* W [Im-3m], randomly distributed In_W substitutional defects, c = 12.0/100 per lattice site, no phonons, direction-averaged: LDA + Kubo-Greenwood on PBEsol geometries (remark: spin-orbit coupling, which is left out, would probably raise it) ρ_0 132 μΩ·cm, residual electrical resistivity normalized by defect concentration 11 μΩ cm per % of sites